{"formula": "(101)-oriented alpha-cristobalite SiO2 with 4.9 Q3 Si-OH surface sites per nm²", "case": "band of the Hf-N stretch of N bonded to two C and Hf (mixed with the torsion of CH3 bonded to C; one mode per cell) at the reacting site after the step O-H* + Hf(NEt2)4 → O-Hf(NEt2)3* + HNEt2, cell area 1.6 nm²", "xc": "PBEsol", "remark": "not checked against measurements; the product may have lower forms; less sure, as it couples to atoms that were held", "infrared intensity (per cell, field normal to the surface) [km/mol]": 1.3}
{"formula": "H-terminated Si(111) (apart from the reaction site)", "case": "band of the antisymmetric Ge-H stretch of GeH3 bonded to Si (4 modes per cell) at the reacting site after the step Ge2H6(g) → GeH3* + GeH3* (at two neighbouring top atoms (bare Si and bare Si)), cell area 1.2 nm²", "xc": "rev-vdW-DF2", "remark": "not checked against measurements; the product may have lower forms", "infrared intensity (per cell, field normal to the surface) [km/mol]": 1.6}